Simulation summary

HSE06 on r2SCAN geometries run on SiGe (F-43m) with Cd on 6.25% of the Ge sites (1.5×10²¹ cm⁻³), ordered alloy, periodic array of neutral dopants, at the undoped r2SCAN lattice, no spin-orbit coupling (remark: not checked against measurements) finished: rms hole–impurity matrix element times supercell volume at momentum transfer 0.80 Å⁻¹, 0.36 eV from the band edge = 240 eV Å³
ωB97M-V/SMD//B3LYP-D4 run on HF attack on an AlF2(H2O)-OAl(OH)2(H2O) cluster representing Al2O3 with Al–O bond rupture in aqueous medium, 3 additional explicit waters, etchant concentration 1 mol/L, via initial coordination of the entering group to the metal (remark: this method missed its lab check; the metal has fewer neighbors than in many solids, so may react far more easily than its film; the metal may hold too few waters; ωB97M-V's barriers on metals are below measured ones; forms with a further bridge, which can be much lower, were left out) finished: activation free energy at 25 °C (largest rise from the reactants or any earlier minimum) = 38.3 kJ mol⁻¹, log10 k (Eyring, per bond, k in s⁻¹, 25 °C, 1 M etchant) = 6.1
RPBE//rev-vdW-DF2 run on reaction Si2Cl6* → 2 SiCl3* on Co/Si-terminated CoSi(100) precovered with 6.8 Cl per nm², A = 1.17 nm² (remark: the layer rearranges into a higher form than its reference, and a lower one may exist; only an estimate, as no saddle converged) finished: saddle-point energy with respect to the gaseous reactant = 6.17 eV
r2SCAN on HSE06 geometries run on cubic C in #227, substitutional Ag impurity (Ag(C)), charge 0, spin 3/2, about Td symmetry, nucleus: C with 4 C at 1.54 to 1.56 Å, 2.96 Å from the atom with the most spin, mean of 12 alike finished: atomic spin population (Voronoi partitioning) = 0.017 electrons
rev-vdW-DF2 run on bond scission of adsorbed POF3 that gives PF3* and O* on rhodium (100) finished: O-P bond length in the transition state (breaking bond) = 2.18 angstrom, modulus of the imaginary harmonic frequency of the transition structure on a rigid slab = 189 cm^-1, net atomic Bader charges summed over the adsorbate in the transition state = -0.75 e, ZPE correction to the forward barrier = -0.02 eV
r²SCAN run on a-In–Ga–Zn–O with cation ratio In:Ga:Zn = 1:3:2, O atom (bonded to 1 In, 1 Ga and 2 Zn; 2.86 Å from the defect) at an O vacancy (charge +2; the missing O was bonded to 1 In and 2 Ga; nearest metals In at 2.2 Å, Ga at 2.4 Å, Ga at 2.8 Å, Ga at 2.9 Å and Zn at 3.0 Å) (remark: not checked against measurements; a learned potential made the glass; without the cell's charged background, about 0.2 eV higher per unit of positive charge; with the core hole its sign may differ) finished: initial-state chemical shift of the O 1s binding energy from its mean in the defect-free film = 0.52 eV, initial-state contribution to the O 1s binding energy shift, referenced to the same atom with no defect present = 0.18 eV
r2SCAN molecular dynamics run on (2×1)-reconstructed silicon (100) surface with one fluorine atom bonded to each dimer atom, recoil ejection of SiF from the surface, kick 50° from the outward normal at a random open azimuth to the group SiF as a whole, which has 3 Si-Si bonds to the surface and whose Si lies 1.51 Å below the highest atom, 1.18 nm² cell at 0 K, one trajectory after a recoil of 7.925 eV, the departing fragment being the kicked atoms with any ligands that hung on them, less any that have broken away (remark: may be off, as the trajectory didn't conserve energy well) finished: force pulling the departing fragment back at t = 15.67 fs = 2.06 eV/Å, force pulling the departing fragment back at t = 31.3 fs = 2.63 eV/Å, force pulling the departing fragment back at t = 60.36 fs = 0.57 eV/Å, force pulling the departing fragment back at t = 96.18 fs = 0.53 eV/Å, force pulling the departing fragment back at t = 148.48 fs = -0.74 eV/Å, force pulling the departing fragment back at t = 194.25 fs = -1.91 eV/Å
r2SCAN ΔSCF on r2SCAN+rVV10 geometries run on bare Co(0001), surface Co atom (bonded to 9 Co, and to C and Co of the adsorbate; level with the adsorbate-free surface's top heavy atom; one of 2 alike) beside intact adsorbed CoCp(CO)2, coverage 1.19 per nm² (remark: its lab check passed, but had no case like this; about the mean of a spin-split line) finished: Co 2p3/2 binding energy shift relative to the substrate peak = -0.07 eV, initial-state Co 2p3/2 chemical shift referenced to the substrate signal = -0.14 eV, final-state contribution to the Co 2p3/2 core-level shift relative to the substrate peak = 0.07 eV